[r2SCAN+rVV10] amorphous Ta2O5 with 4.7 OH per nm², surface O atom (bonded to 2 Ta, and to Ti of the adsorbate; 1.7 Å below the adsorbate-free surface's top heavy atom) beside the adsorbed product of the step O-H* + Ti(NMe2)4 → O-Ti(NMe2)3* + HNMe2, coverage 0.79 per nm² (remark: one small patch, and a learned potential made the glass; the surface is metastable, as it has a lower form; the product may have lower forms): shortest O–Ta bond = 2.00 Å, largest bonded O–Ta distance = 2.08 Å, length of the O-Ti bond to the adsorbed species = 2.08 Å